Simulation summary

carbon bisulfide (CS₂) (space group R-3c, rhombohedral); HSE12; calculated band gap E_g: 4.5 eV
BaSrAgP (space group F-43m); HSE06; calculated band gap E_g: 0.5 eV